Simulation summary

HSE06 run on As2 Mg2 Sr1 in P6_3/mmc finished: valence-band N_v*K* at the HSE06 level = 9.7, minimum effective mass of holes over all directions at the HSE06 level = 0.15 m_e, largest principal hole effective mass (HSE06) = 3.90 m_e, smallest HSE06 direct gap between the top two valence bands near the band edge = 0.02 eV, assured valence-band Fermi surface complexity factor N_v*K* from HSE06 = 9.7, assured m*_DOS,h (HSE06) = 1.88 m_e
HSE06 run on CdSiAs2 in Pca21 finished: valence-band N_v*K* at the HSE06 level = 1.2, minimum effective mass of holes over all directions at the HSE06 level = 0.22 m_e, largest principal hole effective mass (HSE06) = 1.01 m_e, smallest HSE06 direct gap between the top two valence bands near the band edge = 0.04 eV, assured valence-band Fermi surface complexity factor N_v*K* from HSE06 = 1.2, assured m*_DOS,h (HSE06) = 0.51 m_e
HSE06 run on Al1 In2 Mg3 P3 S1 Se2 in Pmn2_1 finished: valence-band N_v*K* at the HSE06 level = 3.1, minimum effective mass of holes over all directions at the HSE06 level = 0.17 m_e, smallest HSE06 direct gap between the top two valence bands near the band edge = 0.21 eV, assured valence-band Fermi surface complexity factor N_v*K* from HSE06 = 3.1, assured m*_DOS,h (HSE06) = 0.85 m_e
HSE06 run on Al2GeTe in I-42d finished: valence-band N_v*K* at the HSE06 level = 0.8, minimum effective mass of holes over all directions at the HSE06 level = 0.40 m_e, largest principal hole effective mass (HSE06) = 0.59 m_e, smallest HSE06 direct gap between the top two valence bands near the band edge = 0.08 eV, assured valence-band Fermi surface complexity factor N_v*K* from HSE06 = 0.8, assured m*_DOS,h (HSE06) = 0.39 m_e
HSE06 run on Ag2 Mg1 S1 Se3 Si1 in Cm finished: valence-band N_v*K* at the HSE06 level = 1.9, minimum effective mass of holes over all directions at the HSE06 level = 0.46 m_e, largest principal hole effective mass (HSE06) = 5.56 m_e, smallest HSE06 direct gap between the top two valence bands near the band edge = 0.13 eV, assured valence-band Fermi surface complexity factor N_v*K* from HSE06 = 1.7, assured m*_DOS,h (HSE06) = 1.39 m_e
HSE06 run on Ga1 H4 In1 P4 Zn1 in I-4 finished: valence-band N_v*K* at the HSE06 level = 1.3, minimum effective mass of holes over all directions at the HSE06 level = 0.65 m_e, largest principal hole effective mass (HSE06) = 0.75 m_e, smallest HSE06 direct gap between the top two valence bands near the band edge = 0.06 eV, assured valence-band Fermi surface complexity factor N_v*K* from HSE06 = 1.3, assured m*_DOS,h (HSE06) = 0.83 m_e
HSE06 run on Be2 Ga5 P5 Se2 in R3m finished: valence-band N_v*K* at the HSE06 level = 1.1, minimum effective mass of holes over all directions at the HSE06 level = 0.49 m_e, largest principal hole effective mass (HSE06) = 46.69 m_e, smallest HSE06 direct gap between the top two valence bands near the band edge = 0.06 eV, assured valence-band Fermi surface complexity factor N_v*K* from HSE06 = 1.1, assured m*_DOS,h (HSE06) = 0.77 m_e
HSE06 run on Mg2 Te3 Zn1 in Imm2 finished: valence-band N_v*K* at the HSE06 level = 1.5, minimum effective mass of holes over all directions at the HSE06 level = 0.61 m_e, largest principal hole effective mass (HSE06) = 0.86 m_e, smallest HSE06 direct gap between the top two valence bands near the band edge = 0.02 eV, assured valence-band Fermi surface complexity factor N_v*K* from HSE06 = 1.5, assured m*_DOS,h (HSE06) = 0.94 m_e
HSE06 run on Be1 Mg1 Se2 in I-42d finished: valence-band N_v*K* at the HSE06 level = 1.0, minimum effective mass of holes over all directions at the HSE06 level = 0.76 m_e, largest principal hole effective mass (HSE06) = 0.92 m_e, smallest HSE06 direct gap between the top two valence bands near the band edge = 0.03 eV, assured valence-band Fermi surface complexity factor N_v*K* from HSE06 = 1.0, assured m*_DOS,h (HSE06) = 0.84 m_e
HSE06 run on MgBe4Se2S3 in P3m1 finished: valence-band N_v*K* at the HSE06 level = 1.7, minimum effective mass of holes over all directions at the HSE06 level = 0.47 m_e, smallest HSE06 direct gap between the top two valence bands near the band edge = 0.17 eV, assured valence-band Fermi surface complexity factor N_v*K* from HSE06 = 1.7, assured m*_DOS,h (HSE06) = 0.98 m_e
HSE06 run on Be4 N4 Zr1 in P2/c finished: valence-band N_v*K* at the HSE06 level = 1.7, minimum effective mass of holes over all directions at the HSE06 level = 0.59 m_e, largest principal hole effective mass (HSE06) = 3.82 m_e, smallest HSE06 direct gap between the top two valence bands near the band edge = 0.03 eV, assured valence-band Fermi surface complexity factor N_v*K* from HSE06 = 1.7, assured m*_DOS,h (HSE06) = 1.74 m_e
HSE06 run on As1 Ca1 Mg2 P1 in P2_1/c finished: valence-band N_v*K* at the HSE06 level = 1.2, minimum effective mass of holes over all directions at the HSE06 level = 0.23 m_e, largest principal hole effective mass (HSE06) = 0.98 m_e, smallest HSE06 direct gap between the top two valence bands near the band edge = 0.06 eV, assured valence-band Fermi surface complexity factor N_v*K* from HSE06 = 1.2, assured m*_DOS,h (HSE06) = 0.52 m_e
HSE06 run on MgZnBe2Te4 in C2221 finished: valence-band N_v*K* at the HSE06 level = 0.9, minimum effective mass of holes over all directions at the HSE06 level = 0.42 m_e, largest principal hole effective mass (HSE06) = 1.05 m_e, smallest HSE06 direct gap between the top two valence bands near the band edge = 0.12 eV, assured valence-band Fermi surface complexity factor N_v*K* from HSE06 = 0.9, assured m*_DOS,h (HSE06) = 0.52 m_e
HSE06 run on half-Heusler HfIrSb finished: valence-band N_v*K* at the HSE06 level = 2.3, minimum effective mass of holes over all directions at the HSE06 level = 0.54 m_e, largest principal hole effective mass (HSE06) = 0.54 m_e, smallest HSE06 direct gap between the top two valence bands near the band edge = 0.00 eV, assured valence-band Fermi surface complexity factor N_v*K* from HSE06 = 2.3, assured m*_DOS,h (HSE06) = 0.94 m_e
HSE06 run on Ag4 Br4 Ge3 H12 I8 P4 Sn1 in P1 finished: valence-band N_v*K* at the HSE06 level = 1.2, minimum effective mass of holes over all directions at the HSE06 level = 0.53 m_e, largest principal hole effective mass (HSE06) = 2.52 m_e, smallest HSE06 direct gap between the top two valence bands near the band edge = 0.15 eV, assured valence-band Fermi surface complexity factor N_v*K* from HSE06 = 1.2, assured m*_DOS,h (HSE06) = 0.92 m_e
HSE06 run on Cd7 Mg1 Te8 in F-43m finished: valence-band N_v*K* at the HSE06 level = 1.9, minimum effective mass of holes over all directions at the HSE06 level = 0.56 m_e, largest principal hole effective mass (HSE06) = 0.56 m_e, smallest HSE06 direct gap between the top two valence bands near the band edge = 0.00 eV, assured valence-band Fermi surface complexity factor N_v*K* from HSE06 = 1.9, assured m*_DOS,h (HSE06) = 0.86 m_e
HSE06 run on Be1 Mg1 Te2 in I-42d finished: valence-band N_v*K* at the HSE06 level = 1.1, minimum effective mass of holes over all directions at the HSE06 level = 0.57 m_e, largest principal hole effective mass (HSE06) = 0.65 m_e, smallest HSE06 direct gap between the top two valence bands near the band edge = 0.01 eV, assured valence-band Fermi surface complexity factor N_v*K* from HSE06 = 1.1, assured m*_DOS,h (HSE06) = 0.66 m_e
HSE06 run on O2 Po1 in Fm-3m finished: valence-band N_v*K* at the HSE06 level = 3.9, minimum effective mass of holes over all directions at the HSE06 level = 1.07 m_e, largest principal hole effective mass (HSE06) = 1.07 m_e, smallest HSE06 direct gap between the top two valence bands near the band edge = 2.62 eV, assured valence-band Fermi surface complexity factor N_v*K* from HSE06 = 3.9, assured m*_DOS,h (HSE06) = 2.63 m_e
HSE06 run on Cl3 Ge1 H4 P1 in R3m finished: valence-band N_v*K* at the HSE06 level = 1.0, minimum effective mass of holes over all directions at the HSE06 level = 0.27 m_e, largest principal hole effective mass (HSE06) = 0.31 m_e, smallest HSE06 direct gap between the top two valence bands near the band edge = 2.71 eV, assured valence-band Fermi surface complexity factor N_v*K* from HSE06 = 1.0, assured m*_DOS,h (HSE06) = 0.29 m_e
HSE06 run on Mg3 S2 Se1 in Immm finished: valence-band N_v*K* at the HSE06 level = 4.1, minimum effective mass of holes over all directions at the HSE06 level = 0.28 m_e, largest principal hole effective mass (HSE06) = 39.16 m_e, smallest HSE06 direct gap between the top two valence bands near the band edge = 0.13 eV, assured valence-band Fermi surface complexity factor N_v*K* from HSE06 = 2.6, assured m*_DOS,h (HSE06) = 1.28 m_e
HSE06 run on chalcopyrite MgGeP2 finished: valence-band N_v*K* at the HSE06 level = 0.9, minimum effective mass of holes over all directions at the HSE06 level = 0.31 m_e, largest principal hole effective mass (HSE06) = 0.57 m_e, smallest HSE06 direct gap between the top two valence bands near the band edge = 0.18 eV, assured valence-band Fermi surface complexity factor N_v*K* from HSE06 = 0.9, assured m*_DOS,h (HSE06) = 0.42 m_e
HSE06 run on Be2 Ge1 P4 Si1 in I-4 finished: valence-band N_v*K* at the HSE06 level = 1.9, minimum effective mass of holes over all directions at the HSE06 level = 0.43 m_e, largest principal hole effective mass (HSE06) = 0.48 m_e, smallest HSE06 direct gap between the top two valence bands near the band edge = 0.03 eV, assured valence-band Fermi surface complexity factor N_v*K* from HSE06 = 1.9, assured m*_DOS,h (HSE06) = 0.68 m_e
HSE06 run on Al2 Cu2 Se1 Te3 in P222_1 finished: valence-band N_v*K* at the HSE06 level = 0.9, minimum effective mass of holes over all directions at the HSE06 level = 0.48 m_e, largest principal hole effective mass (HSE06) = 0.68 m_e, smallest HSE06 direct gap between the top two valence bands near the band edge = 0.04 eV, assured valence-band Fermi surface complexity factor N_v*K* from HSE06 = 0.9, assured m*_DOS,h (HSE06) = 0.54 m_e
HSE06 run on As1 Mg3 P1 in P3m1 finished: valence-band N_v*K* at the HSE06 level = 2.3, minimum effective mass of holes over all directions at the HSE06 level = 0.14 m_e, largest principal hole effective mass (HSE06) = 1.39 m_e, smallest HSE06 direct gap between the top two valence bands near the band edge = 0.31 eV, assured valence-band Fermi surface complexity factor N_v*K* from HSE06 = 2.3, assured m*_DOS,h (HSE06) = 0.62 m_e